{"compound": "K₂TiSnO₆", "space_group": "P4mm, tetragonal", "system": "Sn-site Pb, site fraction 1/4", "method": "HISS", "net magnetic moment of the simulation cell (spin only) [μ_B]": 8, "highest spin moment of any atom [μ_B]": 0.564}
{"compound": "Ti₅Co₆Cu", "space_group": "Immm, orthorhombic", "method": "EAM (force field)", "remark": "doubtful: it relaxed to a cell whose proportions differ from the given one's by over 8%", "mean atomic volume [A^3/atom]": 13.7}
{"compound": "Y₄NbN₅", "space_group": "I4, tetragonal", "system": "(110) facet, thickness t = 10.6 Å", "method": "r²SCAN+SOC", "vacuum work function [eV]": 2.22}
{"compound": "FeNb₂S₆", "space_group": "Cm, monoclinic", "method": "HSE06+D3", "mean bond length at the Nb site for 6-fold coordination [Å]": 2.419}
{"compound": "PdIn₃", "space_group": "Cmcm, orthorhombic", "method": "AM05", "density of states within about 0.4 eV of the Fermi energy [states/eV per atom]": 0.352}
{"compound": "Ag₂HgGeS₂Te₂", "space_group": "Fmm2, orthorhombic", "system": "(110) facet, thickness t = 12.0 Å", "method": "PBEsol", "mean distance to the closest neighbouring atom [Å]": 2.437, "extent of the slab's atomic coordinates along the surface normal [Å]": 12.25, "shortest interatomic contact [Å]": 2.210}
{"compound": "Ti₂VIr₃", "space_group": "P4/mmm, tetragonal", "system": "(101) facet, thickness t = 11.0 Å", "method": "BEEF-vdW", "density of states within about 0.2 eV of the Fermi energy [states/eV per atom]": 0.742}
{"compound": "Ti₂Sn", "space_group": "P6₃/mmc, hexagonal", "system": "Sn-site Lu, site fraction 1/12", "method": "HSE06", "density of states within about 0.4 eV of the Fermi energy [states/eV per atom]": 0.484}
{"compound": "Mg₂Rh₃Si", "space_group": "Cmmm, orthorhombic", "system": "(010) facet, thickness t = 19.0 Å", "method": "r²SCAN+SOC", "vacuum work function [eV]": 4.43}
{"compound": "Mg2Cu3Ga", "space_group": "P63/mmc", "method": "r2SCAN", "formation enthalpy [eV per atom]": -0.24}
{"compound": "Mg₃Y₃PdGa₂", "space_group": "P31m, trigonal", "system": "neutral Mg antisite on the Ga site, supercell size: 27 atoms", "method": "r²SCAN+SOC", "density of states within about 0.4 eV of the Fermi energy [states/eV per atom]": 0.686}
{"compound": "HfTaS₂Se₂", "space_group": "P3m1, trigonal", "system": "S-site P (next to 3 Hf), site fraction 1/8", "method": "r²SCAN-L", "remark": "doubtful: it includes the strain energy of another functional's geometry", "substitution energy [eV]": 2.25}
{"compound": "NiCuZnAl", "space_group": "P4mm, tetragonal", "system": "Al-site Pb, site fraction 1/8", "method": "r²SCAN+SOC", "remark": "doubtful: it includes the strain energy of another functional's geometry", "substitution energy [eV]": 2.90}
{"compound": "BeSe2", "space_group": "Pa-3", "method": "PBEsol", "longitudinal acoustic velocity (polycrystalline average) [km s⁻¹]": 5.241, "shear sound speed (polycrystalline) [km s⁻¹]": 3.123, "θ_D from elastic constants [K]": 401.9}
{"compound": "MgB4", "space_group": "Pnma", "system": "Cu substituting for B (6-fold site), 1 in 32", "method": "HSE06", "remark": "doubtful: the k-mesh, or the interpolation on it, may be too coarse", "calculated energy separation between the highest filled and lowest empty states [eV]": 0.000}
{"compound": "Al₂NP", "space_group": "Cm, monoclinic", "system": "(010) facet, thickness t = 6.9 Å", "method": "HISS", "calculated direct gap E_g,dir [eV]": 2.993}
{"compound": "Ga₂Al₂P₃Sb", "space_group": "C2, monoclinic", "system": "neutral Sb antisite on the Al site, 32-atom supercell, referenced to the pure elements", "method": "HSE06", "remark": "doubtful: it includes the strain energy of another functional's geometry", "E_f [eV]": 2.92}
{"compound": "ReSSe", "space_group": "I4̄m2, tetragonal", "system": "neutral S antisite on the Se site, 24-atom supercell, referenced to the pure elements", "method": "r2SCAN", "E_f [eV]": -0.06}
{"compound": "AgSn2TeSe3", "space_group": "R-3m", "system": "neutral Te-on-Sn antisite (next to 6 Se), 28-atom cell", "method": "OFR2", "density of states within about 0.4 eV of the Fermi energy [states/eV per atom]": 0.406}
{"compound": "Hf₂TaS₅Te", "space_group": "Cm, monoclinic", "system": "two-dimensional (2D) nanosheet, 2-layer stack", "method": "rVV10", "remark": "doubtful", "vacuum work function [eV]": 4.95}
{"compound": "YCo₂Ga₂", "space_group": "P4/nmm, tetragonal", "method": "TM", "density of states within about 0.2 eV of the Fermi energy [states/eV per atom]": 0.669}
{"compound": "La₅AuSn₂", "space_group": "Pbam, orthorhombic", "method": "r2SCAN", "unit-cell parameter a [Å]": 8.356, "b [Å]": 13.02, "unit-cell parameter c [Å]": 4.882}
{"compound": "Zn8S5Se3", "space_group": "Pmm2", "system": "Li substituting for Zn (site 4 of 5), 1 in 16", "method": "r2SCAN", "substitution energy [eV]": 0.49}
{"compound": "MnRhNiAl", "space_group": "F4̄3m, cubic", "system": "(110) facet, thickness t = 4.1 Å", "method": "PBEsol", "vacuum work function [eV]": 4.63}